Within LAK on r2SCAN geometries, an In atom (bonded to 5 O and 1 H; to 5 O without the defect; 2.24 Å from the defect) at an O vacancy holding one H (charge +1; as H on metal; the missing O was bonded to 3 In; nearest metals In at 2.0 Å, In at 2.0 Å, In at 2.2 Å, Zn at 3.3 Å and In at 3.6 Å) in amorphous oxide of In and Zn in the atomic ratio 5:1 (remark: such values missed their lab check, which had only other elements; a learned potential made the glass) is found to have a quadrupole coupling C_Q of ¹¹⁵In of 371 MHz.

Within LAK on r2SCAN geometries, an In atom (bonded to 6 O; 2.66 Å from the defect) at interstitial H (charge +1; as a hydroxyl; nearest metals Ga at 2.6 Å, In at 2.7 Å, In at 2.7 Å, Zn at 3.2 Å and Ga at 3.2 Å) in a-InGaZnO (In:Ga:Zn = 2:3:1) (remark: such values missed their lab check, which had only other elements; a learned potential made the glass; includes a lasting rearrangement of the glass) is found to have a quadrupole coupling C_Q of ¹¹⁵In of 118 MHz.

An In atom (with a share of the trapped electrons; neighbours O at 2.18, 2.20, 2.23 and 2.27 Å; nearest metal Ga at 2.64 Å; 2.55 Å from the defect) at interstitial H (charge -1; as a hydroxyl; nearest metals In at 2.6 Å, In at 2.8 Å, In at 2.8 Å, In at 2.8 Å and Ga at 2.8 Å) in amorphous oxide of In and Ga in the atomic ratio 2:1 was studied in r2SCAN meta-GGA (remark: such values missed their lab check, which had only other elements; a learned potential made the glass; metals trap two of the electrons, and in HSE06 such forms are almost never as stable as charge +1; includes a lasting rearrangement of the glass), where its quadrupole coupling C_Q of ¹¹⁵In equals -201 MHz and its field-gradient asymmetry η equals 0.58.

Within LAK on r2SCAN geometries, an In atom (bonded to 5 O; to 6 O without the defect; 2.43 Å from the defect) at an O vacancy holding two H (charge 0; as two H on metals; the missing O was bonded to 4 In; nearest metals In at 1.9 Å, In at 2.1 Å, In at 2.4 Å, In at 2.6 Å and In at 3.4 Å) in amorphous oxide of In and Zn in the atomic ratio 2:1 (remark: such values missed their lab check, which had only other elements; a learned potential made the glass) is found to have a quadrupole coupling C_Q of ¹¹⁵In of 259 MHz.